First-principles data

crystal  case  method  remark  NQCC C_Q for Ga-71 [MHz]
a-InGaZnO4 at a low density of 5.24 g/cm³  Ga atom (bonded to 4 O at 1.82 to 1.88 Å) (the higher in coupling of 2 such), defect-free, quenched sample 3  r2SCAN with semicore states  such values missed their lab check; a learned potential made the glass  16.7
non-crystalline Ga2O3  Ga atom (bonded to 4 O at 1.82 to 1.83 Å), defect-free, quenched sample 3  HSE06 on r2SCAN geometries  such values missed their lab check; a learned potential made the glass  -7.8